Calculated properties

[r²SCAN+rVV10] amorphous SiO2 slab bearing 4.1 OH per square nanometer of surface, band of the O-H stretch of weakly hydrogen-bonded OH bonded to Si (one mode per cell) at the reacting site after the step O-H* + SiH3(NiPr2) → O-SiH3* + HNiPr2, in-plane cell area of 1.5 nm² (remark: not checked against measurements; one small patch, and a learned potential made the glass; the product may have lower forms): out-of-plane IR intensity per cell = 5.0 km/mol